Crystal & Space group & Theory & Result \\
\hline
C14H15N5O & #2 & r2SCAN+rVV10 & H–N nearest-neighbor distance 1.02 angstrom; C–H nearest-neighbor distance 1.08 angstrom; C–O nearest-neighbor distance 1.23 angstrom; C–N nearest-neighbor distance 1.29 angstrom; shortest C–C bond length 1.37 angstrom \\
DyCo2B2 & #139 & DFT-r2SCAN & Co–B nearest-neighbor distance 1.98 angstrom; Dy–B nearest-neighbor distance 2.88 angstrom \\
Na2HoErS4 & #10 & DFT-r2SCAN & Er–S nearest-neighbor distance 2.72 angstrom; Ho–S nearest-neighbor distance 2.73 angstrom; Na–S nearest-neighbor distance 2.90 angstrom \\
Cs2CuMnCl6 & P4/nmm & r2SCAN+U+rVV10 & Cu–Cl nearest-neighbor distance 2.32 angstrom; Mn–Cl nearest-neighbor distance 2.38 angstrom; Cs–Cl nearest-neighbor distance 3.49 angstrom \\
Ra6Se5S & #12 & r2SCAN+rVV10 & Ra–S nearest-neighbor distance 3.33 angstrom; Ra–Se nearest-neighbor distance 3.38 angstrom \\
La2IrGa2 & #12 & DFT-r2SCAN & shortest Ga–Ga bond length 2.49 angstrom; Ir–Ga nearest-neighbor distance 2.54 angstrom; La–Ir nearest-neighbor distance 2.94 angstrom \\
AgHg5O6 & #2 & r2SCAN+rVV10 & Hg–O nearest-neighbor distance 2.02 angstrom; Ag–O nearest-neighbor distance 2.11 angstrom \\
RbNaPuCl6 & #163 & r2SCAN+U & Pu–Cl nearest-neighbor distance 2.61 angstrom; Na–Cl nearest-neighbor distance 2.80 angstrom; Rb–Cl nearest-neighbor distance 3.30 angstrom \\
WNi4Pt5 & P4/mmm & DFT-r2SCAN & Ni–Pt nearest-neighbor distance 2.60 angstrom; shortest W–W bond length 2.73 angstrom \\
Tb2Cu2In & #127 & DFT-r2SCAN & shortest Cu–Cu bond length 2.53 angstrom; Tb–Cu nearest-neighbor distance 2.88 angstrom; Cu–In nearest-neighbor distance 3.00 angstrom \\
MnNpBr6 & #148 & r2SCAN+U+rVV10 & Mn–Br nearest-neighbor distance 2.68 angstrom; Np–Br nearest-neighbor distance 2.77 angstrom \\
Cs3Rb4NaBr8 & #166 & r2SCAN+rVV10 & Na–Br nearest-neighbor distance 3.28 angstrom; Rb–Br nearest-neighbor distance 3.38 angstrom; Cs–Br nearest-neighbor distance 3.53 angstrom \\
YPdAsO & P4/nmm & DFT-r2SCAN & Y–O nearest-neighbor distance 2.28 angstrom; Pd–As nearest-neighbor distance 2.48 angstrom \\
Ca3MnNb3N8 & #166 & DFT-r2SCAN & Mn–N nearest-neighbor distance 2.07 angstrom; Nb–N nearest-neighbor distance 2.12 angstrom; Ca–N nearest-neighbor distance 2.39 angstrom \\
La3Ir3Ga2 & #63 & DFT-r2SCAN & Ir–Ga nearest-neighbor distance 2.56 angstrom; La–Ir nearest-neighbor distance 2.88 angstrom \\
In2GeF6 & P-3m1 & DFT-r2SCAN & Ge–F nearest-neighbor distance 1.81 angstrom; In–F nearest-neighbor distance 2.95 angstrom \\
CaEu2Po3 & #164 & r2SCAN+rVV10 & Ca–Po nearest-neighbor distance 3.26 angstrom; Eu–Po nearest-neighbor distance 3.33 angstrom \\
Cs4PuO5 & I4 & r2SCAN+U & Pu–O nearest-neighbor distance 2.00 angstrom; Cs–O nearest-neighbor distance 2.91 angstrom \\
Sc6As3P2S & #12 & DFT-r2SCAN & Sc–P nearest-neighbor distance 2.64 angstrom; Sc–As nearest-neighbor distance 2.69 angstrom; Sc–S nearest-neighbor distance 2.69 angstrom \\
RbTlSiSeS2 & #12 & r2SCAN+rVV10 & Si–S nearest-neighbor distance 2.09 angstrom; Si–Se nearest-neighbor distance 2.23 angstrom; Tl–S nearest-neighbor distance 2.97 angstrom; Rb–S nearest-neighbor distance 3.36 angstrom \\
KNa2ScI6 & #146 & r2SCAN+rVV10 & Sc–I nearest-neighbor distance 2.90 angstrom; Na–I nearest-neighbor distance 3.10 angstrom; K–I nearest-neighbor distance 3.37 angstrom \\
CdSeCl & #10 & r2SCAN+rVV10 & shortest Se–Se bond length 2.39 angstrom; Cd–Cl nearest-neighbor distance 2.53 angstrom \\
As3Se4 & #166 & r2SCAN+rVV10 & As–Se nearest-neighbor distance 2.62 angstrom \\
lithium aluminum disulfide (LiAlS2) & #33 & DFT-r2SCAN & Al–S nearest-neighbor distance 2.25 angstrom; Li–S nearest-neighbor distance 2.43 angstrom \\